Calculated properties

SiO2 on the {0001} faces of 4H-SiC, Si atom (bonded to 4 O at 1.56 to 1.76 Å; 0.0 Å from the defect's centre; 4.3 Å into the amorphous SiO2 from the interface at the Si face (0001) of 4H-SiC) at a Si dangling bond (backed by three O) (charge +1; 4.3 Å into the amorphous SiO2 from the interface at the Si face (0001) of 4H-SiC) in a stack | HSE06 ΔSCF (remark: atoms' shifts narrowly missed their lab check; one small model of the interface; the frozen core made Si's shifts 12% too large in test molecules) | defect-induced shift in the Si 2p binding energy of the same atom 2.40 eV
the reaction CCC(C)O* → CCO* + C2* on Mo(321) | rev-vdW-DF2 (remark: not checked against measurements) | reaction energy at infinite separation of the adsorbed species -0.47 eV
the gas-phase reaction WOCl4(NH2Me) → WOCl4 + MeNH2 | a collision-limit estimate on ωB97M-V//PBE0-D3(BJ) (remark: not checked against measurements) | common logarithm of an upper bound on the high-pressure-limit rate constant in s⁻¹ at 200 °C 6.4 | common logarithm of an upper bound on the high-pressure-limit rate constant in s⁻¹ at 300 °C 8.4 | common logarithm of an upper bound on the high-pressure-limit rate constant in s⁻¹ at 400 °C 9.8
4H-SiC [P63mc], interstitial O next to interstitial O, 4H polytype, charge 0, on the C site with 4 Si at 1.88 to 1.90 Å, atom: O with 1 C at 1.40 Å and 1 Si at 1.74 Å, part of the defect | r²SCAN | ground-state Bader charge of O -1.44 e
gaseous formaldehyde (HCHO), O atom (bonded to C), isolated, in vacuum | r2SCAN on r2SCAN+rVV10 geometries | Bader charge on O in the ground state -1.11 e | q_Bader(O) with the core hole (hole charge included) -0.57 e
amorphous In-Ga-Zn oxide (In:Ga:Zn = 2:1:2), Zn atom (with a share of the trapped electrons; neighbours O at 1.94, 2.01 and 2.03 Å; nearest metal In at 2.53 Å; 4.33 Å from the defect) at interstitial H (charge -1; as a hydroxyl; nearest metals Zn at 2.6 Å, In at 2.7 Å, In at 2.7 Å, Zn at 2.9 Å and In at 2.9 Å) | LAK ΔSCF on r2SCAN geometries (remark: not checked against measurements; a learned potential made the glass; it may ionize in a larger cell; metals trap two of the electrons, and in HSE06 such forms are almost never as stable as charge +1; without the cell's charged background, about 0.2 eV higher per unit of positive charge) | Zn 2p core-level binding energy shift relative to the Zn average in the defect-free film -0.69 eV
non-crystalline In–Ga–Zn oxide with [In]:[Ga]:[Zn] = 2:2:1, O atom (bonded to 2 In and 1 Ga; 3.18 Å from the defect) at interstitial H (charge -1; as H on metal; nearest metals Ga at 1.8 Å, In at 2.0 Å, In at 2.7 Å, In at 3.0 Å and Ga at 3.0 Å) | LAK on r2SCAN geometries (remark: such values missed their lab check; a learned potential made the glass; usually not the lowest form at this charge) | oxygen-17 quadrupolar coupling C_Q 4.60 MHz
pseudomorphic Zr on TiN(111), with a full layer of O in the places of the next N, 2 monolayers | r2SCAN+rVV10 (remark: an idealized termination) | electronic work function (EWF) 4.38 eV | shortest bond from the contact layer to a substrate O atom 2.34 Å | top-layer spin magnetic moment per atom (Hirshfeld, absolute value) 0.71 μB | d-band centre of the outermost atomic layer, referenced to the Fermi energy 1.64 eV
gas-phase reaction GeH3(vinyl) → GeH3 + vinyl | ωB97M-V//PBE0-D3(BJ) in PySCF (remark: not checked against measurements) | bond strength as the dissociation enthalpy at T = 298 K 359.1 kJ/mol
a-HfO2-coated a-SiO2 (model structure 2), mean line of the regular Si atoms inside the amorphous SiO2 in a stack | HSE06 ΔSCF (remark: one small model of the interface) | Si 2p core-level binding energy referenced to the a-HfO2 VBM (calibrated against one experimental line) 100.21 eV
appearance of H⁺ from gaseous BH3(OH2) under electron impact (co-products: BH2(OH2) + 2 e⁻) | CCSD(T)//ωB97X-D3(BJ) (remark: not checked against measurements) | 0 K thermochemical limit for the reaction 17.98 eV
gas-phase dissociative ionization e⁻ + Si(vinyl)Cl2 → Si(vinyl)Cl⁺ + Cl + 2 e⁻ | r2SCAN-D4//ωB97X-D3(BJ) (remark: not checked against measurements) | 0 K thermochemical limit for the reaction 11.79 eV